DFT results

| formula | symmetry | functional | result |
|---|---|---|---|
| AlRhF₆ | R3̄ | DFT (r2SCAN) | ρ_calc 4.56 g/cm^3; energy above the convex hull of competing phases 40 meV atom⁻¹; cohesive energy (E_coh) 4.59 eV per atom |
| Nb₃Ir₃Pt₂ (103) surface | P4₂/n | DFT (r2SCAN) | surface formation energy 2.60 J m⁻² |
| GdGe₃₉AsSe₃₂S₇ | P1 | DFT (r2SCAN) | formation energy from the elements -0.21 eV per atom |
| BiGeTaO₆ | P312 | DFT (r2SCAN) | formation energy from the elements -2.16 eV per atom |